First-principles data

| crystal | system | method | remark | result |
|---|---|---|---|---|
| TiN(111):NH (one NH in each N site of the next layer to grow) | reaction N-H* + MoF6 → N-MoF5* + HF, at a gas pressure of 10 Pa, in a 0.93 nm² simulation cell | transition-state theory on rev-vdW-DF2//r2SCAN+rVV10 | this method missed its lab check on sticking probabilities; crowded by its periodic images; the adsorbed molecule is an ion | log10 of the net turnover frequency in s⁻¹ at 150 °C, neglecting competing reactions -9.1; log10 of the net turnover frequency in s⁻¹ at 250 °C, neglecting competing reactions -5.3; log10 of the net turnover frequency in s⁻¹ at 350 °C, neglecting competing reactions -2.7; log10 of the net turnover frequency in s⁻¹ at 450 °C, neglecting competing reactions -1.2 |
| amorphous SiO2 with 4.1 OH per nm² | reaction O-H* + Ru(EtCp)2 → O-Ru(EtCp)* + EtCpH (Ru(EtCp)2 = bis(ethylcyclopentadienyl)ruthenium) at a full inhibitor layer of (tert-butyl)(dimethylamino)dimethylsilane (bound by SiMe2(tBu)(NMe2) + H* → SiC6H15* + C2H7N; 2.1 per nm²), 1.45 nm² cell, gas at 10 Pa | transition-state theory on r2SCAN+rVV10 | not checked against measurements; an unconfirmed saddle; one patch of a glass that a learned potential made; the separated products may be too high; the slab has a lower form; with estimated vibrations | log10 of the net turnover frequency in s⁻¹ at 150 °C, neglecting competing reactions -23.1; log10 of the net turnover frequency in s⁻¹ at 250 °C, neglecting competing reactions -19.3; log10 of the net turnover frequency in s⁻¹ at 350 °C, neglecting competing reactions -16.7 |
| bare W(110) | reaction Hf(NMe2)4 → Hf(NMe2)3* + NMe2* (Hf(NMe2)4 = tetrakis(dimethylamido)hafnium) at a full inhibitor layer of (dimethylamino)dimethyl(3,3,3-trifluoropropyl)silane (bound by SiMe2(C2H4CF3)(NMe2) → SiC6H13NF3* + CH3*; 1.3 per nm²), 1.48 nm² cell, gas at 10 Pa | transition-state theory on r2SCAN+rVV10 | not checked against measurements; an unconfirmed saddle; the inhibitors move aside, over an unknown barrier; the product can fall back, so it assumes a further step that takes 1 s; with estimated vibrations | log10 of the net turnover frequency in s⁻¹ at 150 °C, neglecting competing reactions -8.9; log10 of the net turnover frequency in s⁻¹ at 250 °C, neglecting competing reactions -11.0; log10 of the net turnover frequency in s⁻¹ at 350 °C, neglecting competing reactions -12.3 |
| bare amorphous HfO2 surface | reaction [C6H5N]H* + MoO2Cl2 → [C6H5N]MoO2Cl* + HCl at a full inhibitor layer of aniline (bound by aniline → C6H6N* + H*; 1.7 per nm²), less one molecule per cell,, at a gas pressure of 10 Pa, in a 1.19 nm² simulation cell | transition-state theory on optB88-vdW//r2SCAN+rVV10 | not checked against measurements; one patch of a glass that a learned potential made; the reference layer relaxed to a lower form; with estimated vibrations | log10 of the net turnover frequency in s⁻¹ at 250 °C, neglecting competing reactions 4.2; log10 of the net turnover frequency in s⁻¹ at 400 °C, neglecting competing reactions 4.2; log10 of the net turnover frequency in s⁻¹ at 550 °C, neglecting competing reactions 4.1 |
| Cu(111) (clean surface) | reaction Ru(tmm)(CO)3 → Ru(tmm)(CO)2* + CO* (Ru(tmm)(CO)3 = tricarbonyl(trimethylenemethane)ruthenium), at a gas pressure of 10 Pa, in a 0.88 nm² simulation cell | transition-state theory on rev-vdW-DF2//r2SCAN+rVV10 | this method missed its lab check on sticking probabilities; a lower, reacted state exists; an approximate top, which may be no true saddle; the product can fall back, so it assumes a further step that takes 1 s | log10 of the net turnover frequency in s⁻¹ at 150 °C, neglecting competing reactions -0.9; log10 of the net turnover frequency in s⁻¹ at 250 °C, neglecting competing reactions -3.0; log10 of the net turnover frequency in s⁻¹ at 350 °C, neglecting competing reactions -4.6; log10 of the net turnover frequency in s⁻¹ at 450 °C, neglecting competing reactions -5.7 |
| bare Ru(0001) | reaction Ru(tmm)(CO)3 → Ru(tmm)(CO)2* + CO* (Ru(tmm)(CO)3 = tricarbonyl(trimethylenemethane)ruthenium) at a full inhibitor layer of 1-hexene (bound by BuCHCH2 → C6H11* + ½ H2; 4.4 per nm²), 1.57 nm² cell, gas at 10 Pa | transition-state theory on r2SCAN+rVV10 | not checked against measurements; an unconfirmed saddle; the inhibitors move aside, over an unknown barrier; the product can fall back, so it assumes a further step that takes 1 s; the top may be a constrained point on the way into the layer; with estimated vibrations | log10 of the net turnover frequency in s⁻¹ at 150 °C, neglecting competing reactions -10.9; log10 of the net turnover frequency in s⁻¹ at 250 °C, neglecting competing reactions -11.6; log10 of the net turnover frequency in s⁻¹ at 350 °C, neglecting competing reactions -12.0 |